Calculated properties

Compound	Symmetry	System	Method	Remark	Result	experiment
BaAl2C2	P-3m1	same cell size and shape as SrAl2C2	r2SCAN+SOC	-	calculated Eg 0.00 eV	-
VAg3	Pm-3m	same cell size and shape as VPd3	hybrid DFT (HSE06)	-	calculated Eg 0.00 eV	-
Zr2BiAsSe2	Cm	-	PET-OMAD-S (machine-learned potential)	-	highest Γ-point phonon frequency of the simulation cell 246.8 cm^-1; mixing energy relative to ZrAsSe and ZrBiSe in the Immm structure -18.98 meV atom⁻¹	-
Cs2TaOF5	I4mm	-	DFT (r2SCAN)	doubtful	directionally averaged hole effective mass (harmonic mean) 3.885 mₑ	-
Ba2MnZn2Sb2O2	I4/mmm	-	optB88-vdW	-	calculated Eg 0.00 eV	-
wurtzite AlAs	P63mc	+1.2% axial strain in the [0001] direction	hybrid DFT (HSE06)	-	calculated lowest direct bandgap 2.635 eV	unstrained AlAs (F-43m): smallest direct gap 3.0 eV (approximate)
LuScTa2O8	C2	-	DFT (r2SCAN)	-	E_f -3.47 eV per atom	-
Sc2S	P-3m1	-	M06-SX	-	calculated Eg 0.00 eV	-